We ran HSE06 on an O vacancy with extra NH, near the a-Al₂O₃/a-SiO₂ interface (depth in a-Al₂O₃ = 1.2 Å, relative to interface 1) (remark: one site in one model; the passivant doesn't stay bonded at the defect; this method missed its lab check) and found that its defect level (+2/0) above E_V of a-Al₂O₃ is 1.29 eV.